Computed values

## amorphous Ta2O5 surface with an OH density of 4.7 nm⁻², reaction O-H* + AlCl3 → O-AlCl2* + HCl (first ligand exchange), lateral cell area of 1.27 nm²
HSE06-D3(BJ)//r²SCAN+rVV10 results
remark: not checked against measurements; one patch of a glass that a learned potential made
reaction energy from separated reactants to separated products: -1.84 eV
reaction energy from separated reactants to separated products, best site found: -2.15 eV
E(adsorbed products) − E(separated reactants), before desorption: -2.38 eV
desorption energy of the volatile product: 0.54 eV

## alpha-quartz silicon dioxide, Au_Si, most stable configuration of each charge state
r2SCAN meta-GGA results
remark: the supercell may bias an open shell's anisotropy; not checked against measurements
biaxial strain coefficient of the formation energy ((001) plane, tensile strain positive) in charge state +1, Fermi energy at the valence-band maximum: -38 meV/%
strain derivative of the defect formation energy for uniaxial stress along [100] (tensile strain positive), charge state +1, E_F at the VBM, minimum over defect orientations: -28 meV/%
strain coefficient of the formation energy (tension positive) for uniaxial loading along [100] with free lateral relaxation, most positive over orientations, charge +1, Fermi level at E_V: 7 meV/%

## chlorine adatom on tungsten (211)
transition-state theory on PBEsol results
remark: the same calculation in r2SCAN+rVV10 missed its lab check on barriers
rate constant k_hop(25 °C) per path, second easiest direction: 0.0012 s⁻¹
rate constant k_hop(100 °C) per path, second easiest direction: 1.6 s⁻¹
rate constant k_hop(250 °C) per path, second easiest direction: 6200 s⁻¹
rate constant k_hop(400 °C) per path, second easiest direction: 590000 s⁻¹

## amorphous HfSiO4, reaction Si-O + CH3OH → Si-OCH3 + H-O of one molecule with one Si-O bond, at one 1.63 Å bond picked as typical, with the attacked Si bonded to 4 O, and the leaving O to 1 Si and 1 Hf at an angle of 137° to the bond
r²SCAN+rVV10 results
remark: barely checked against measurements; a learned potential made the glass; other bonds change too; probably about 0.2 eV too low, to judge by coupled cluster on molecules; the search is unsure in glasses with a metal; the highest of 2 saddles; the attacked bond doesn't fully break; a higher saddle may lie on the way
E(TS) − E(free molecule) − E(empty glass): 1.98 eV

## the gas-phase oxidative addition IrCp + HI → IrHCpI
PBE0-D3(BJ)//ωB97X-D3(BJ) results
remark: the same calculation in ωB97M-V missed its lab check on activation energies; strong spin-orbit coupling is left out
enthalpy of activation at 298 K (triplet pathway, from separated reactants): -111.9 kJ/mol

## freestanding (-111)-oriented monoclinic Hf0.5Zr0.5O2 (P21/c) thin film with a thickness of 6 cation layers, Hf and Zr in alternate planes, bare, doped with 1 Ta for Hf and 1 N for O per 44 Å² cell, dopants in the middle layers
PBEsol on r²SCAN+rVV10 geometries results
remark: not checked against measurements
doping energy with monoclinic TaON as Ta reservoir and monoclinic HfO2 as product phase: 0.484 eV per Ta
size of the change in the vacuum-level discontinuity caused by doping: 0.14 eV

## bare Al(111), reaction SiHMe3 → SiMe3* + H* (dissociative adsorption), 1.10 nm² cell
r²SCAN+rVV10 results
remark: this method missed its lab check on barriers
E_a from the adsorbed state: 0.80 eV
TS energy vs. separated reactants: 0.41 eV
reverse reaction barrier: 0.32 eV
overall reaction barrier, maximum energy rise from any state to a subsequent state: 0.80 eV

## orthorhombic lead zirconium oxide, Li_i, Δμ_i = 0 for all elements, relative to the elemental phases
HSE06 hybrid DFT results
remark: a lower state may be missing; not checked against measurements
defect formation enthalpy with the Fermi energy at midgap: -1.46 eV
ground-state defect charge for E_F − E_V = E_g/2: 1 e
formation energy at the VBM for charge state +1: -3.42 eV

## the aqueous cleavage of the Zr-O bond of Zr(OH)3-OZr(OH)3 (a cluster model of ZrO2) by HF2⁻, no further explicit waters, etchant at 1 mol/L, a path on which the metal first binds the new group
PBE0-D3(BJ)/SMD//B3LYP-D4 results
remark: this method missed its lab check; the metal has fewer neighbors than in many solids, so may react far more easily than its film; the metal may hold too few waters; with so few waters the barrier may be far off; ωB97M-V's barriers on metals are below measured ones; forms with a further bridge, which can be much lower, were left out
activation free energy at 25 °C (largest rise from the reactants or any earlier minimum): 64.7 kJ/mol
log10 of the Eyring rate constant per bond (s⁻¹) at 25 °C and 1 M etchant: 1.5

## clean Mo(110), band of the antisymmetric N-H stretch of NH2 bonded to two Mo (2 modes per cell) at the reacting site after the step N2H4 → NH2* + NH2* (N2H4 dissociates at its N-N bond), A_cell = 1.1 nm²
rev-vdW-DF2 results
remark: such values missed their lab check in r2SCAN+rVV10; the product may have lower forms
intensity-weighted mean harmonic frequency: 3384 1/cm

## layered hexagonal ZnO co-doped with 16.7 cat% Li and 16.7 cat% Ga, held flat, fully relaxed Zn32Li8Ga8O48 supercell, one special quasi-random structure
r²SCAN+rVV10 results
mean Bader charge on Zn atoms: 1.31 e
mean Bader charge on Li atoms: 0.90 e
mean Bader charge on Ga atoms: 1.94 e
mean Bader charge on O atoms: -1.34 e

## Si2N2O (Cmc21), Zn migration by the interstitial mechanism, path: the lowest for long-range travel along one line, charge +2
r2SCAN meta-GGA results
remark: not checked against measurements
migration barrier at a hydrostatic volumetric strain of -1.5%: 0.806 eV
migration barrier at a hydrostatic volumetric strain of +1.5%: 0.496 eV
migration energy at -2% biaxial strain in the (001) plane: 1.015 eV
migration energy at +2% biaxial strain in the (001) plane: 0.356 eV
E_m under [100] uniaxial stress at -1% strain: 0.633 eV
E_m under [100] uniaxial stress at +1% strain: 0.660 eV

## gaseous butanal, C atom (bonded to 2 H and 2 C; C-C 1.50 to 1.52 Å), free molecule
all-electron r²SCAN ΔSCF on r²SCAN+rVV10 geometries results
C 1s binding energy shift relative to C bonded to 4 H in gas-phase CH4: 0.29 eV

## an extra Ir atom in amorphous SrTiO3, charge 0, mean over cells' lowest sites
r²SCAN+rVV10 on r²SCAN geometries results
remark: not checked against measurements; a learned potential made the glass
heat of solution relative to bulk Ir: 3.28 eV
E_sol (ref. free Ir atom): -4.29 eV

## amorphous In-Ga oxide (In:Ga = 3:1), O atom (neighbours Ga at 1.87 Å (which has 4 O), Ga at 2.12 Å (5 O), In at 2.16 Å (4 O), In at 2.38 Å (5 O); 2.46 Å from the defect) at interstitial H (charge -1; as H on metal; nearest metals In at 1.9 Å, In at 2.0 Å, Ga at 2.7 Å, In at 3.2 Å and In at 3.2 Å)
HSE06 on r²SCAN geometries results
remark: such values missed their lab check; a learned potential made the glass; usually not the lowest form at this charge; includes a lasting rearrangement of the glass; the sign means little, as η is near 1
C_Q(¹⁷O): 2.71 MHz
electric-field-gradient (EFG) asymmetry η: 0.89

## gaseous InMe(nBu), name: butyl(methyl)indium
binary-encounter-Bethe (BEB) theory on G0W0 levels//ωB97X-D3(BJ) results
remark: not checked against measurements
8 eV total electron ionisation (EI) cross-section: 0.269 Å²
10 eV total electron ionisation (EI) cross-section: 0.895 Å²
12 eV total electron ionisation (EI) cross-section: 1.66 Å²
15 eV total electron ionisation (EI) cross-section: 3.95 Å²
20 eV total electron ionisation (EI) cross-section: 8.41 Å²
30 eV total electron ionisation (EI) cross-section: 14.7 Å²

## ring cleavage of surface-bound cyclo[CCHCHCHCHCH] to give the open-chain species CHCHCHCHCCH* on Cu(111)
RPBE//rev-vdW-DF2 results
remark: not checked against measurements
reaction energy relative to isolated adsorbed species, without coadsorbate interactions: 2.14 eV

## clean (111) facet of bixbyite-structured In2O3, F atom (in F5Mo; bonded to Mo, and to In of the surface; F-Mo 2.07 Å, F-surface In 2.17 Å) of reacted MoF6 (split into F5MoO (with O from the slab, on In) and F (on In)), surface coverage 0.56 nm⁻²
HSE06 ΔSCF on r²SCAN+rVV10 geometries results
remark: not checked against measurements; other products may be lower
F 1s BE shift (reference: F attached to Mo in MoF6 vapor): -3.06 eV

## gaseous SnCl3(OEt), name: trichloro(ethoxo)tin
G0W0@ωB97X-D3(BJ)//ωB97X-D3(BJ) results
remark: not checked against measurements
negative of the energy of occupied level 2 relative to vacuum, counted from the highest, degenerate levels grouped: 11.5 eV
negative of the energy of occupied level 3 relative to vacuum, counted from the highest, degenerate levels grouped: 12.2 eV
negative of the energy of occupied level 4 relative to vacuum, counted from the highest, degenerate levels grouped: 12.6 eV
negative of the energy of occupied level 5 relative to vacuum, counted from the highest, degenerate levels grouped: 12.8 eV
negative of the energy of occupied level 6 relative to vacuum, counted from the highest, degenerate levels grouped: 13.8 eV
negative of the energy of occupied level 7 relative to vacuum, counted from the highest, degenerate levels grouped: 14.1 eV

## perovskite SrTiO3:Nd,Al (4 Nd_Sr + 4 Al_Ti per 8 f.u.), stress-free SQS, single configuration, sp. gr. Cc, pseudocubic c ≥ b ≥ a
GGA-PBEsol results
remark: not checked against measurements; omits the quantum motion that keeps real SrTiO3 non-polar; includes local shifts around the defects
site-averaged Ti polar displacement δ_a: 0.009 Å
mean Ti polar displacement along the b axis: 0.009 Å
average c-axis polar displacement of titanium atoms: 0.009 Å
ionic polarization P_ion (nominal charges): 1.2 μC/cm²

## Ru(0001) with 1 ML of H in fcc sites, surface Ru atom (bonded to 2 H and 9 Ru, and to Si of the adsorbate; 0.1 Å above the adsorbate-free surface's top heavy atom; one of 2 alike) beside intact adsorbed SiF2, surface coverage 0.99 nm⁻²
r²SCAN on r²SCAN+rVV10 geometries results
remark: a bond of the surface opens
Bader charge on Ru in the ground state: -0.21 e
Bader charge on core-ionised Ru, counting the hole's positive charge: -0.50 e
range of initial-state Ru 3d5/2 core-level shifts among like atoms (max − min): 0.08 eV

## protonolysis reaction AlH(CH3)2 + (CH3)3CNH2 → Al((CH3)3CNH)(CH3)2 + H2 in the gas phase
ωB97X-D3(BJ) results
length of the first reactant's aluminum–hydrogen bond undergoing reaction: 1.59 Å
Al-H Mayer BO (reacting bond, reactant 1): 0.94
Hirshfeld stockholder charge of the first reactant's aluminum atom: 0.55 e
bond distance d(H–N) (reactant 2, reacting bond): 1.02 Å
BO_Mayer(H–N) of the reacting bond in reactant 2: 0.99

## clean AlN(10-10) surface, reaction AsH3(g) → AsH2* + H* (dissociative adsorption; AsH2 goes to the Al atom and H to the N atom) at two top atoms that face each other across a trough (bare Al and bare N), lateral cell size 1.23 nm²
r²SCAN+rVV10 results
remark: not checked against measurements
initial-state adsorption energy ΔE_ads (negative if energetically favourable): -0.97 eV
product energy relative to the isolated reactants: -1.98 eV

## perovskite SrZrO3 with 2 K for Sr and 1 O vacancy in 8 formula units, lowest arrangement found, stress-free, space group Pm, pseudocubic axes a ≤ b ≤ c
r²SCAN+rVV10 results
remark: this method missed its lab check; the cell is polar, so this may be a frozen ferroelectric's response
a-axis soft-mode frequency: 77 1/cm
soft-mode wavenumber along b: 86 1/cm
frequency of the soft mode polarized along c: 104 1/cm
ratio of the soft-mode dielectric strength to the ionic permittivity along a: 0.12
fractional soft-mode contribution to ε_ion along b: 0.16
fractional soft-mode contribution to ε_ion along c: 0.10